Calculations on Na2Li10Sn3Sb (space group P4/mmm) with r2SCAN meta-GGA yield a polarised reflectance contrast ΔR at 633 nm of 1 points, an average interband ε2 from 800 to 2500 nm of 10.7, a ⟨σ_abs⟩/V over the 700–1350 nm band for a small sphere in H₂O of 29.5 μm² per μm³ and a ⟨σ_abs⟩/V over the 400–700 nm band for a small sphere in H₂O of 5.5 μm² per μm³.

With r2SCAN meta-GGA, we obtain for WSrO₂N (space group Pmma, #51) a polarised reflectance contrast ΔR at 633 nm of 42 points, an average interband ε2 from 800 to 2500 nm of 1.2, a ⟨σ_abs⟩/V over the 700–1350 nm band for a small sphere in H₂O of 16.7 μm² per μm³ and a ⟨σ_abs⟩/V over the 400–700 nm band for a small sphere in H₂O of 24.8 μm² per μm³.